Calculations on Sc2AgGa (P4/mmm) with SG4 yield an elastic constant C33 of 116.6 GPa, an elastic constant C44 of 63.37 GPa, a Poisson's ratio (Hill average) of 0.307, a longitudinal speed of sound in a polycrystal of 4.933 km/s, a transverse speed of sound in a polycrystal of 2.604 km/s and an elastic Debye temperature of 324.8 K.
Calculations on AgNbO3 (R-3c) with PBEsol yield an elastic constant C33 of 260.1 GPa, an elastic constant C44 of 69.30 GPa, a Poisson's ratio (Hill average) of 0.349, a longitudinal speed of sound in a polycrystal of 6.342 km/s, a transverse speed of sound in a polycrystal of 3.056 km/s and an elastic Debye temperature of 448.0 K.
Calculations on CaTlO6Br (P312) with LDA yield an elastic constant C33 of 106.8 GPa, an elastic constant C44 of 35.74 GPa, a Poisson's ratio (Hill average) of 0.325, a longitudinal speed of sound in a polycrystal of 5.015 km/s, a transverse speed of sound in a polycrystal of 2.556 km/s and an elastic Debye temperature of 360.8 K.
Calculations on K2BeO2 (I4/mmm) with PBEsol yield an elastic constant C33 of 90.84 GPa, an elastic constant C44 of 7.62 GPa, a Poisson's ratio (Hill average) of 0.321, a longitudinal speed of sound in a polycrystal of 4.956 km/s, a transverse speed of sound in a polycrystal of 2.547 km/s and an elastic Debye temperature of 324.5 K.
With PBEsol, we obtain for Mg2RhAl3 (R-3m) an elastic constant C33 of 225.1 GPa, an elastic constant C44 of 69.22 GPa, a Drude plasma energy (mean over directions) of 5.000 eV, a Drude plasma energy (in the basal plane) of 5.021 eV, a Drude plasma energy (along c) of 4.958 eV and a resistivity times mean free path, ρλ (mean over directions) of 14.57 10⁻¹⁶ Ω m².
With LDA, we obtain for PbGe2Si5 (P3m1) an elastic constant C33 of 160.7 GPa, an elastic constant C44 of 37.97 GPa, a Poisson's ratio (Hill average) of 0.274, a longitudinal speed of sound in a polycrystal of 5.317 km/s, a transverse speed of sound in a polycrystal of 2.968 km/s and an elastic Debye temperature of 352.1 K.
Calculations on PtNi2Si2 (P4/mbm) with PBEsol yield an elastic constant C33 of 242.3 GPa, an elastic constant C44 of 50.43 GPa, a Poisson's ratio (Hill average) of 0.367, a longitudinal speed of sound in a polycrystal of 5.424 km/s, a transverse speed of sound in a polycrystal of 2.484 km/s and an elastic Debye temperature of 364.0 K.
Calculations on Ni3Al2Sn (P-3m1) with HSE06 yield an elastic constant C33 of 244.6 GPa, an elastic constant C44 of 50.89 GPa, a Poisson's ratio (Hill average) of 0.340, a longitudinal speed of sound in a polycrystal of 5.641 km/s, a transverse speed of sound in a polycrystal of 2.775 km/s and an elastic Debye temperature of 395.1 K.
Calculations on BaMgGa2Al (I-4m2) with PBEsol yield an elastic constant C33 of 80.36 GPa, an elastic constant C44 of 50.43 GPa, a Poisson's ratio (Hill average) of 0.203, a longitudinal speed of sound in a polycrystal of 4.613 km/s, a transverse speed of sound in a polycrystal of 2.817 km/s and an elastic Debye temperature of 324.8 K.
Calculations on FeCuP (P4/nmm) with HSE06 yield an elastic constant C33 of 321.6 GPa, an elastic constant C44 of 45.29 GPa and a Poisson's ratio (Hill average) of 0.318.
Calculations on Zr3MoRu2 (P4/mmm) with PBEsol yield an elastic constant C33 of 322.9 GPa, an elastic constant C44 of 63.52 GPa, a Poisson's ratio (Hill average) of 0.325, a longitudinal speed of sound in a polycrystal of 5.575 km/s, a transverse speed of sound in a polycrystal of 2.837 km/s and an elastic Debye temperature of 366.3 K.
Calculations on Bi2O2ClI (P4mm) with PBEsol yield an elastic constant C33 of 19.84 GPa, an elastic constant C44 of 13.91 GPa, a Poisson's ratio (Hill average) of 0.230, a longitudinal speed of sound in a polycrystal of 2.811 km/s, a transverse speed of sound in a polycrystal of 1.664 km/s and an elastic Debye temperature of 197.4 K.